At the r2SCAN on HSE06 geometries level, a sulfur atom occupying a nitrogen lattice site paired with a gallium atom occupying an aluminum lattice site (SN–GaAl) in wurtzite AlN in P63mc (charge 0, spin 1/2, about Cs symmetry, nucleus: N with 4 Al at 1.86 to 1.90 Å, 3.21 Å from the atom with the most spin) (remark: in a test radical the isotropic part was over 25% off the all-electron value) shows a ¹⁴N isotropic hyperfine coupling constant of 24.8 MHz and a ¹⁴N anisotropic hyperfine constant b (A∥ = a + 2b) of 1.73 MHz.